When InGa2P2As in P3m1 (at 6 GPa) is calculated with GW (G0W0@PBE), the calculated VBM–CBM gap is 1.0 eV. When brookite titanium dioxide (+3% [010] uniaxial strain, lateral dimensions fixed) is calculated with DFT (PBE), the ⟨dNN⟩ is 1.897 Å, the minimum first-shell coordination distance d_min of O is 1.877 Å and the largest O–ligand distance in the first coordination shell is 2.131 Å. We ran GLLB-SC on cotunnite-type lead(II) fluoride (ε_biax = +3.6% in the (001) plane) and found that its mh* (harmonic average over directions) is 2.105 m_e. We ran HSE06@PBE on NbBiSr2O6 in Pmm2, no. 25 and found that its calculated VBM–CBM gap is 2.8 eV. When ordered Cd0.75Hg0.25S in P3m1, no. 156 (+2% [11-20] uniaxial strain, lateral dimensions fixed) is calculated with PBE0@PBE, the calculated VBM–CBM gap is 2.1 eV. We ran PBE0@PBE on BiK2SbO6 in R3, no. 146 (-4.5% (10-10) biaxial strain, out-of-plane dimension fixed) and found that its calculated VBM–CBM gap is 4.0 eV. We ran DFT (PBEsol) on yttrium orthoaluminate in R32, no. 155 (+1.2% [1-100] uniaxial strain) and found that its average transverse strain is -0.413 %. We ran DFT (PBEsol) on Ti3MoSi3Ge in Pm and found that its D(E) averaged from about 0.2 eV below to about 0.2 eV above EF is 0.632 states/eV per atom.